Formula	System	Theory	Remark	Nuclear quadrupole coupling constant C_Q of ¹⁷O [MHz]
low-density a-InGaZnO$_{4}$ (ρ = 4.75 g/cm³)	O atom (bonded to 1 In, 1 Ga and 1 Zn; 2.45 Å from the defect) at interstitial H (charge -1; as H on metal; nearest metals Ga at 1.6 Å, In at 2.3 Å, Zn at 2.7 Å, Ga at 3.0 Å and Ga at 3.0 Å)	HSE06 on r²SCAN geometries	such values missed their lab check; a learned potential made the glass; usually not the lowest form at this charge; includes a lasting rearrangement of the glass	6.38